First-principles data

According to r2SCAN+rVV10 with HSE06 band edges, Va_Br in LiCaYBr₆ in P-31c has a spectral width of the emission at T = 300 K (h⁺ capture, initial q = 0) of 0.60 eV.